r2SCAN+rVV10 predicts that the reaction Hf(acac)4* → Hf vacancy + Hf(acac)4(g) at a top Hf atom (originally bonded to 5 F and 1 O) on amorphous HfO2 with 6.7 F per nm² (1.19 nm² cell) (remark: not checked against measurements; a state may be metastable; crowded by its periodic images; one patch of a glass that a learned potential made; the surface is metastable, as it has a lower form) has a desorption energy of the etch product of 4.64 eV.
HSE06-D3(BJ)//r2SCAN+rVV10 gives the reaction AlBr* + 2 F* → Al vacancy + AlF2Br(g) at a top Al atom (originally bonded to 2 O and 2 F) on F-covered amorphous Al₂O₃ (7.2 F atoms/nm²) (surface area of 1.11 nm² per cell) (remark: not checked against measurements; one patch of a glass that a learned potential made; the surface is metastable, as it has a lower form) a desorption energy of the etch product of 3.26 eV.
r2SCAN+rVV10 predicts that the reaction Al(Me2amd)2* + F* → AlF(Me2amd)2(g) (Me2amd = N,N'-dimethylacetamidinate) at the added Al atom (originally bonded to 5 F) on defective α-AlF₃(011̄2) surface with one AlF₃ added as an ad-unit (surface area of 1.92 nm² per cell) (remark: not checked against measurements; a state may be metastable) has a desorption energy of the etch product of 3.85 eV.